DFT results

formula  case  method  remark  binding energy of the W 4f7/2 photoemission line (zero at the Fermi level, calibrated using one measured line) [eV]  W 4f7/2 CLS relative to the substrate component [eV]
bare (110)-oriented tungsten surface  surface W atom (bonded to 10 W, and to F and S of the adsorbate; 0.1 Å above the adsorbate-free surface's top heavy atom) beside reacted SF4 (split into S (on W) and 4 × F (on W)), areal coverage of 0.88 per square nanometer  PBEsol ΔSCF on r2SCAN+rVV10 geometries  its lab check passed, but had no case like this; other products may be lower  31.62  0.23